compound, space group, case, theory, result
C4GeSi3, No. 156, -1% biaxial strain in the (0001) plane, DFT (PBEsol), lowest optical phonon at the zone centre (negative if imaginary) 146.0 cm⁻¹; mean electronic relative permittivity 7.326
Ga2InN3, No. 139, -, PET-OMat-S (machine-learned potential), lowest optical phonon at the zone centre (negative if imaginary) -155.9 cm⁻¹
Al2N3Sc, No. 156, "+4.5% uniaxial strain along [1-100], other dimensions held", DFT (PBEsol), lowest optical phonon at the zone centre (negative if imaginary) 84.65 cm⁻¹; mean electronic relative permittivity 5.598; long-wavelength refractive index (mean over directions) 2.366
Ni5S8, No. 12, -, PET-OMat-S (machine-learned potential), lowest optical phonon at the zone centre (negative if imaginary) 118.1 cm⁻¹
BiGeS4Sb, No. 119, -, DFT (PBEsol), lowest optical phonon at the zone centre (negative if imaginary) -118.7 cm⁻¹
Al3As5In3P, No. 156, -, PET-OMAD-S (machine-learned potential), lowest optical phonon at the zone centre (negative if imaginary) 29.78 cm⁻¹
ClLaTe, No. 129, -2.4% uniaxial strain along [110], DFT (PBEsol), lowest optical phonon at the zone centre (negative if imaginary) 60.98 cm⁻¹
AsGa2P, No. 115, -0.5% biaxial strain in the (100) plane, DFT (PBEsol), lowest optical phonon at the zone centre (negative if imaginary) 67.78 cm⁻¹
CdSSeZn, No. 160, -, MACE-MPA-0+D3(BJ) (machine-learned potential), lowest optical phonon at the zone centre (negative if imaginary) 45.68 cm⁻¹
AgMgZn2, No. 225, at 12 GPa, PET-MAD-S 1.6 (machine-learned potential), lowest optical phonon at the zone centre (negative if imaginary) 154.3 cm⁻¹
LiSbTe2, No. 166, -, DFT (PBEsol), lowest optical phonon at the zone centre (negative if imaginary) 66.83 cm⁻¹
AlGa2PAs2, Imm2, -, DFT (PBE), lowest optical phonon at the zone centre (negative if imaginary) 77.16 cm⁻¹
AgAlAu4, No. 187, -, PET-OMat-S (machine-learned potential), lowest optical phonon at the zone centre (negative if imaginary) -33.96 cm⁻¹
GeS4Sb2, No. 166, -, rVV10, lowest optical phonon at the zone centre (negative if imaginary) 12.03 cm⁻¹
AuPt, No. 187, +1.5% biaxial strain in the (0001) plane, DFT (PBEsol), lowest optical phonon at the zone centre (negative if imaginary) 43.36 cm⁻¹
thiospinel magnesium thiochromite, -, on the lattice of CdCr2S4, MACE-MPA-0 (machine-learned potential), lowest optical phonon at the zone centre (negative if imaginary) 118.6 cm⁻¹
tantalum phosphide, No. 187, +2.4% biaxial strain in the (0001) plane, PET-OMat-S (machine-learned potential), lowest optical phonon at the zone centre (negative if imaginary) 326.5 cm⁻¹
Br2ILi3, No. 139, -, MACE-MPA-0 (machine-learned potential), lowest optical phonon at the zone centre (negative if imaginary) -60.82 cm⁻¹
Ca4BiAs, I4mm, at 1 GPa, DFT (PBEsol), lowest optical phonon at the zone centre (negative if imaginary) 72.12 cm⁻¹
Al3As2Sb, No. 119, -, PET-MAD-S 1.6 (machine-learned potential), lowest optical phonon at the zone centre (negative if imaginary) 75.12 cm⁻¹
Ba4HfO8Sn, No. 12, -, SevenNet-0 (machine-learned potential), lowest optical phonon at the zone centre (negative if imaginary) 70.26 cm⁻¹
PSbSiZn, No. 24, -, SevenNet-l3i5 (machine-learned potential), lowest optical phonon at the zone centre (negative if imaginary) 80.48 cm⁻¹
yttrium dialuminide, No. 227, on the lattice of LuAl2, WC, lowest optical phonon at the zone centre (negative if imaginary) 171.4 cm⁻¹
wurtzite GeSi, -, -1.5% uniaxial strain along [11-20], DFT (PBE), lowest optical phonon at the zone centre (negative if imaginary) 69.10 cm⁻¹